Simulation summary

Crystal, Symmetry, Method, Remark, Result
RuGdSr2O6, I4/m, DFT-r2SCAN, -, m_e* 0.70 m_0
ZrNbAl, I4/mmm, DFT-r2SCAN, elastically unstable, ρ 6.01 g/cm³